Cs2LuScTe4 (space group R-3m, #166), (2+2) SL | r2SCAN+D3(BJ) | harmonic average of the effective mass of holes over crystal directions 0.342 m0
Cu3In (space group Pmmn, #59) | r2SCAN | average DOS within approximately ±0.4 eV of the Fermi level 0.305 states/eV per atom
Cu3Ni3C2 (space group R32, #155), (1+1) SL | r2SCAN | enthalpy of formation 0.28 eV atom⁻¹
Cr6CoRh (space group P-4m2, #115), (2+2) SL | PBEsol | magnetic moment per atom 0.14 Bohr magnetons per atom
Ag4Au2InSn (space group P3m1, #156), (2+2) SL | TPSS | average volume per atom 19.0 Å³ per atom
Hf2OsIn3 (space group P6_3/mmc, #194) | PBEsol | enthalpy of formation 0.01 eV atom⁻¹
HfSSe, sheet | LDA (remark: doubtful) | CBM depth below vacuum 5.25 eV
Cd2In2BiSbSe2 (space group Pm, #6), (1+1) SL | r2SCAN | enthalpy of formation -0.41 eV atom⁻¹
Ir2SnGe (space group Pbcm, #57), (2+2) SL | PBEsol | average DOS within approximately ±0.4 eV of the Fermi level 0.368 states/eV per atom
In2BrCl (space group Pmmn, #59), (4+4) SL | PBEsol | theoretical density 4.394 g/cm3 | average nearest-neighbor distance 3.151 Å | unit-cell parameter a 4.490 Å | cell parameter along the b axis 6.413 Å | unit-cell parameter c 18.11 Å | Br–neighbour distance averaged over the 6 closest atoms 3.236 Å
AgCd5 (space group P4/mmm, #123) | r2SCAN | enthalpy of formation 0.01 eV atom⁻¹
NbVFe (space group P4/mmm, #123), (1+1) SL | LDA | K_MCA (> 0 for an easy axis) -0.008 MJ/m³ | M_orb for the most magnetic atomic species 0.010 Bohr magnetons | Poisson's ratio from the Hill-averaged bulk and shear moduli 0.389 | aggregate compressional wave velocity VP 5.999 km/s | isotropic aggregate VS 2.555 km/s | Debye temperature derived from elastic moduli 363.9 K